Sn2SeS in Pmn21; r²SCAN+rVV10; average partial charge on tin by Bader partitioning: 0.94 e; average partial charge on selenium by Bader partitioning: -0.88 e; average partial charge on sulfur by Bader partitioning: -1.01 e
tetragonal Sn2PdIrSc2Li2 in P-4m2, no. 115; r²SCAN; average partial charge on lithium by Bader partitioning: 0.84 e; average partial charge on scandium by Bader partitioning: 1.52 e; average partial charge on iridium by Bader partitioning: -2.17 e; average partial charge on palladium by Bader partitioning: -1.57 e; average partial charge on tin by Bader partitioning: -0.49 e